According to HSE06, Ag2ZnSiS2TeSe (P1) has a theoretical density of 5.039 g cm⁻³, a mean nearest-neighbor separation of 2.344 angstrom, an a-axis lattice constant of 5.557 angstrom, a lattice parameter b of 5.545 angstrom, a unit cell dimension c of 7.296 angstrom and a mean bond length at the Te site for 4-fold coordination of 2.687 angstrom.
According to PBEsol, CuCNTe (P63mc) has a theoretical density of 3.927 g cm⁻³, a mean nearest-neighbor separation of 1.570 angstrom, an a-axis lattice constant of 4.276 angstrom and a unit cell dimension c of 11.60 angstrom.
According to r2SCAN, Sr2AgAs (R-3m) has a theoretical density of 4.343 g cm⁻³, a mean nearest-neighbor separation of 3.173 angstrom, an a-axis lattice constant of 4.620 angstrom, a unit cell dimension c of 22.22 angstrom and an As-site bond length averaged over the 6 nearest neighbours of 3.090 angstrom.
At the r2SCAN level, Tl2In3P3S3 (Pm) shows a theoretical density of 5.182 g cm⁻³, a mean nearest-neighbor separation of 2.504 angstrom, an a-axis lattice constant of 5.885 angstrom, a lattice parameter b of 4.141 angstrom, a unit cell dimension c of 12.39 angstrom and a ∠(a, c) of the conventional cell of 90.33 °.
At the r2SCAN level, Li3LuSc2Te6 (P-31m) shows a theoretical density of 5.467 g cm⁻³, a mean nearest-neighbor separation of 2.968 angstrom, an a-axis lattice constant of 7.243 angstrom, a unit cell dimension c of 7.028 angstrom, a mean bond length at the Lu site for 6-fold coordination of 3.003 angstrom and a mean bond length at the Sc site for 6-fold coordination of 2.950 angstrom.
At the r2SCAN level, HfVN2 (I41/amd) (remark: not the ground state) shows a theoretical density of 10.02 g cm⁻³, a mean nearest-neighbor separation of 2.183 angstrom, an a-axis lattice constant of 4.414 angstrom, a unit cell dimension c of 8.759 angstrom and a V-site bond length averaged over the 6 nearest neighbours of 2.196 angstrom.
According to r2SCAN, Ba2Zn4Bi3P (C222) has a theoretical density of 7.519 g cm⁻³, a mean nearest-neighbor separation of 2.842 angstrom, an a-axis lattice constant of 6.855 angstrom, a lattice parameter b of 10.58 angstrom, a unit cell dimension c of 7.272 angstrom and a mean bond length at the Bi site for 4-fold coordination of 2.966 angstrom.
At the r2SCAN level, RbK3S2 (P-4m2) shows a theoretical density of 2.095 g cm⁻³, a mean nearest-neighbor separation of 3.240 angstrom, an a-axis lattice constant of 5.308 angstrom, a unit cell dimension c of 7.506 angstrom and a S-site bond length averaged over the 8 nearest neighbours of 3.251 angstrom.
According to HSE06, NaPt2Te3 (R-3m) has a theoretical density of 7.763 g cm⁻³, a mean nearest-neighbor separation of 2.699 angstrom, an a-axis lattice constant of 7.942 angstrom, a unit cell dimension c of 18.70 angstrom and a Te-site bond length averaged over the 3 nearest neighbours of 2.638 angstrom.
According to r2SCAN, ZnCdSn3O8 (Cm) has a theoretical density of 6.490 g cm⁻³, a mean nearest-neighbor separation of 2.049 angstrom, an a-axis lattice constant of 10.27 angstrom, a lattice parameter b of 6.234 angstrom, a unit cell dimension c of 5.412 angstrom and a ∠(a, c) of the conventional cell of 102.0 °.
According to PBEsol, Na2TeCl2Br4 (I4/m) has a theoretical density of 3.472 g cm⁻³, a mean nearest-neighbor separation of 2.723 angstrom, an a-axis lattice constant of 7.496 angstrom, a unit cell dimension c of 9.602 angstrom and a Na-site bond length averaged over the 12 nearest neighbours of 3.660 angstrom.
At the r2SCAN level, Ti2NbCu6 (P6/mmm) shows a theoretical density of 7.988 g cm⁻³, a mean nearest-neighbor separation of 2.457 angstrom, an a-axis lattice constant of 7.335 angstrom, a unit cell dimension c of 2.543 angstrom and a Nb-site bond length averaged over the 14 nearest neighbours of 2.737 angstrom.
According to r2SCAN, PNO (P32) has a theoretical density of 3.036 g cm⁻³, a mean nearest-neighbor separation of 1.563 angstrom, an a-axis lattice constant of 4.705 angstrom, a unit cell dimension c of 5.219 angstrom and a shortest P–X distance (X any atom) of 1.555 angstrom.
At the r2SCAN level, Ba2CuSi (R3m) shows a theoretical density of 4.080 g cm⁻³, a mean nearest-neighbor separation of 2.925 angstrom, an a-axis lattice constant of 4.404 angstrom, a unit cell dimension c of 26.62 angstrom and a Cu-site bond length averaged over the 3 nearest neighbours of 2.543 angstrom.
According to r2SCAN, Ga3Al3P2Sb4 (P3m1) has a theoretical density of 4.449 g cm⁻³, a mean nearest-neighbor separation of 2.514 angstrom, an a-axis lattice constant of 4.178 angstrom, a unit cell dimension c of 20.72 angstrom and a Sb-site bond length averaged over the 4 nearest neighbours of 2.620 angstrom.
According to r2SCAN, LaScN2 (P3m1) has a theoretical density of 5.947 g cm⁻³, a mean nearest-neighbor separation of 2.421 angstrom, an a-axis lattice constant of 3.452 angstrom, a unit cell dimension c of 17.20 angstrom and a La-site bond length averaged over the 6 nearest neighbours of 2.562 angstrom.